[DFT-r2SCAN] IrMn2Ba3O9(10-11) [R-3m], terminated by Ba over O, from the bulk band edges: ionization energy = 3.8 eV
[r²SCAN+U] MnGe(BO3)2 [R-3], (0001) surface, ending in half a plane of Mn over BO3, from the bulk band edges: ionization energy = 4.8 eV
[DFT-HSE06] BaBi2B4O10 [P21/c], (010) surface, ending in half a plane of O over O, BaBO2, B, BO, Bi, O, Bi, BO, 2 O, 2 O, BO, Bi, O, Bi, BO, B, BaBO2, O and 4 O, from the bulk band edges: ionization energy = 7.0 eV
[DFT-r2SCAN] calcium metaniobate (CaNb2O6) [C2/m], (001) surface plane, terminated by half a plane of Ca over O, from the bulk band edges: ionization energy = 5.6 eV
[r²SCAN+rVV10] InCuSiTe4(110) [I-4], terminated by Te over Si, from the bulk band edges: ionization energy = 5.3 eV
[DFT-HSE06] ZnCdTe2(001) [P-4m2], terminated by half a plane of Zn over Te, from the bulk band edges: ionization energy = 5.5 eV
[DFT-HSE06] ZnBa3ON2(100) [P4/mmm], terminated by half a plane of Ba2O over BaZnN2, from the bulk band edges (remark: The ionisation energy lies outside the usual range, so it may be wrong): ionization energy = 1.8 eV
[DFT-r2SCAN] Ir3Si5(011) [P2_1/c], terminated by Si over half a plane of Si, half a plane of Ir4Si2, Ir, half a plane of Si, Si, Si and IrSi, from the bulk band edges: ionization energy = 5.1 eV
[DFT-HSE06] yttrium metaphosphate (YP3O9) [P2_1/m], (001) surface plane, terminated by YO over O and 2 O, from the bulk band edges: ionization energy = 8.1 eV
[DFT-r2SCAN] PtLa2BaO5(100) [P4/mbm], terminated by La over 2 O, from the bulk band edges: ionization energy = 3.2 eV
[DFT-r2SCAN] double perovskite barium dysprosium niobate(110), terminated by 2 O over Ba2DyNbO2, from the bulk band edges (remark: 4f levels left out): ionization energy = 5.9 eV
[r²SCAN+U] MnZnBaF6(10-11) [P312], terminated by F over F and Mn, from the bulk band edges: ionization energy = 5.8 eV